Simulation summary

orthorhombic HfZr2Pt4Ge2Si2 (Immm) was studied in DFT (r2SCAN), where its average DOS within approximately ±0.4 eV of the Fermi level equals 0.274 states/eV per atom, its Hill-averaged shear modulus GH equals 84.90 GPa, its Hill Young's modulus EH equals 221.8 GPa, its Poisson's ratio (Hill) equals 0.306, its polycrystalline longitudinal sound velocity equals 4.987 km/s and its polycrystalline shear wave velocity equals 2.637 km/s.